First-principles data

Formula & Space group & Functional & Result \\
\hline
monoclinic GaTi5S8 & C2/m & DFT (r2SCAN) & d_NN(Ti–S) 2.39 Å; d_NN(Ga–S) 3.32 Å \\
HfTi2Ni2Pd2As4 & Pm & DFT (r2SCAN) & d_NN(Ni–As) 2.34 Å; d_NN(Pd–As) 2.44 Å; d_NN(Ti–As) 2.54 Å; d_NN(Hf–As) 2.66 Å \\